DFT results

AgPtZn6 (P-6m2, #187)
functional: DFT-r2SCAN
5d orbital population per Pt atom (occupied states): 9.4
mean energy of the filled platinum 5d states measured from the Fermi level: -3.62 eV
4d orbital population per Ag atom (occupied states): 9.8
mean energy of the filled silver 4d states measured from the Fermi level: -5.76 eV
3d orbital population per Zn atom (occupied states): 10
mean energy of the filled zinc 3d states measured from the Fermi level: -7.86 eV

CuO6SrTe2 (C2/c, #15)
functional: r2SCAN+U
3d orbital population per Cu atom (occupied states): 9.2
copper 3d band centre (filled states only, valence band top at zero): -3.58 eV
5s orbital population per Te atom (occupied states): 1.3
tellurium 5s band centre (filled states only, valence band top at zero): -8.08 eV
5p orbital population per Te atom (occupied states): 2.0
tellurium 5p band centre (filled states only, valence band top at zero): -4.03 eV

AgCsGa2I8 (P-3, #147)
functional: r2SCAN+rVV10
4p orbital population per Ga atom (occupied states): 1.8
5p orbital population per I atom (occupied states): 5.3
iodine 5p band centre (filled states only, valence band top at zero): -1.70 eV

InMg5Sn2 (Immm, #71)
functional: DFT-r2SCAN
5p orbital population per Sn atom (occupied states): 3.7
mean energy of the filled tin 5p states measured from the Fermi level: -2.63 eV

Rh2GaB2 (I4/mmm)
functional: DFT-r2SCAN
4d orbital population per Rh atom (occupied states): 8.2
mean energy of the filled rhodium 4d states measured from the Fermi level: -3.90 eV
4s orbital population per Ga atom (occupied states): 1.1
mean energy of the filled gallium 4s states measured from the Fermi level: -7.91 eV
4p orbital population per Ga atom (occupied states): 2.1
mean energy of the filled gallium 4p states measured from the Fermi level: -4.50 eV

ordered W0.25Mo0.75S2 (P-6m2, #187)
functional: r2SCAN+rVV10
5d orbital population per W atom (occupied states): 4.9
4d orbital population per Mo atom (occupied states): 5.1
molybdenum 4d band centre (filled states only, valence band top at zero): -3.75 eV
3p orbital population per S atom (occupied states): 4.3
sulfur 3p band centre (filled states only, valence band top at zero): -4.02 eV

Al2AuTa (P4/mmm, #123)
functional: DFT-r2SCAN
5d orbital population per Ta atom (occupied states): 4.5
mean energy of the filled tantalum 5d states measured from the Fermi level: -2.55 eV
5d orbital population per Au atom (occupied states): 9.5
mean energy of the filled gold 5d states measured from the Fermi level: -5.93 eV
3p orbital population per Al atom (occupied states): 2.2
mean energy of the filled aluminum 3p states measured from the Fermi level: -4.38 eV

In4Mg5Pd4 (I4/m, #87)
functional: DFT-r2SCAN
4d orbital population per Pd atom (occupied states): 9.5
mean energy of the filled palladium 4d states measured from the Fermi level: -3.45 eV
5s orbital population per In atom (occupied states): 1.4
mean energy of the filled indium 5s states measured from the Fermi level: -5.69 eV
5p orbital population per In atom (occupied states): 2.4
mean energy of the filled indium 5p states measured from the Fermi level: -2.99 eV

CoGaNi14 (Amm2, #38)
functional: DFT-r2SCAN
3d orbital population per Co atom (occupied states): 7.8
mean energy of the filled cobalt 3d states measured from the Fermi level: -2.68 eV
3d orbital population per Ni atom (occupied states): 8.8
mean energy of the filled nickel 3d states measured from the Fermi level: -2.30 eV
4s orbital population per Ga atom (occupied states): 1.3
mean energy of the filled gallium 4s states measured from the Fermi level: -8.09 eV

As4Eu3Pd4 (Pmmm, #47)
functional: DFT-r2SCAN
5d orbital population per Eu atom (occupied states): 1.6
4f orbital population per Eu atom (occupied states): 6.8
mean energy of the filled europium 4f states measured from the Fermi level: -0.27 eV
4d orbital population per Pd atom (occupied states): 9.2
mean energy of the filled palladium 4d states measured from the Fermi level: -3.18 eV
4s orbital population per As atom (occupied states): 1.5

AuRhScZn (F-43m, #216)
functional: DFT-r2SCAN
3d orbital population per Sc atom (occupied states): 1.9
mean energy of the filled scandium 3d states measured from the Fermi level: -2.85 eV
4d orbital population per Rh atom (occupied states): 8.6
mean energy of the filled rhodium 4d states measured from the Fermi level: -2.26 eV
5d orbital population per Au atom (occupied states): 9.6
mean energy of the filled gold 5d states measured from the Fermi level: -5.45 eV

Ce3NOS2 (C2/m, #12)
functional: DFT-r2SCAN
2p orbital population per N atom (occupied states): 3.8
mean energy of the filled nitrogen 2p states measured from the Fermi level: -3.12 eV
3p orbital population per S atom (occupied states): 4.7
mean energy of the filled sulfur 3p states measured from the Fermi level: -4.02 eV